{"compound": "amorphous Mg₀.₉Sr₀.₁O₀.₇₃N₀.₁₈/GaN heterojunction", "method": "DFT (r2SCAN)", "remark": "a learned potential made the glass", "volumetric mass density of the gate dielectric [g cm⁻³]": 3.040, "relative permittivity of the insulating film at optical frequencies": 3.431}
{"compound": "Co3Ta on amorphous HfO2", "method": "DFT (r2SCAN)", "remark": "a learned potential made the glass", "separated-electrode WF [eV]": 4.223, "unrelaxed work of adhesion [J/m^2]": 2.720}
{"compound": "Ba₂NF(0001) [R3̄m] grown on CeO₂(111) [Fm3̄m]", "method": "r2SCAN+rVV10 with HSE06 band edges", "valence band lineup (film measured from the substrate) [eV]": 2.25, "conduction band lineup (film measured from the substrate) [eV]": 0.61}
{"compound": "film of Hf on AlAs(110)", "method": "r2SCAN with HSE06 band edges", "remark": "this method failed a lab check: a barrier's change between two contacts on one III–V crystal; this method failed a lab check: a barrier's change between two nitrides or other such compounds on Si or Ge", "n-SBH [eV]": 0.56, "p-SBH [eV]": 1.44}
{"compound": "PdCoO₂(0001) [R3̄m] deposited on NaH(100) [Fm3̄m]", "method": "r2SCAN+rVV10", "remark": "this method failed a lab check: work of separation", "W_sep [J/m^2]": 1.96}
{"compound": "InSe(0001) [R3m] grown on SrMg₂As₂(0001) [P3̄m1]", "method": "r2SCAN+rVV10 with HSE06 band edges", "valence band lineup (film measured from the substrate) [eV]": -1.31, "conduction band lineup (film measured from the substrate) [eV]": -2.05}
{"compound": "amorphous HfO₂/crystalline Hf₃Nb interface, interfacial oxygen 2 nm⁻²", "method": "DFT (r2SCAN)", "remark": "a learned potential made the glass", "separated-electrode WF [eV]": 3.980, "unrelaxed work of adhesion [J/m^2]": 3.902}
{"compound": "amorphous Al₂O₃/crystalline IrNb interface", "method": "r2SCAN with HSE06 band edges", "remark": "a learned potential made the glass; doubtful", "p-SBH [eV]": 3.986}